Simulation summary

| Compound | System | Method | Remark | ¹⁷O QCC (C_Q) [MHz] |
|---|---|---|---|---|
| a-InGaZnO4 (cooling rate 3 K/ps) | O atom (bonded to 1 In, 1 Ga and 2 Zn; 3.15 Å from the defect) at an O vacancy holding one H (charge -1; as H on metal; the missing O was bonded to 1 In, 1 Ga and 2 Zn; nearest metals Zn at 1.6 Å, Zn at 1.9 Å, Ga at 2.2 Å, In at 2.6 Å and Ga at 3.0 Å) | LAK on r2SCAN geometries | such values missed their lab check; a learned potential made the glass; metals trap two of the electrons, and in HSE06 such forms are almost never as stable as charge +1 | -1.59 |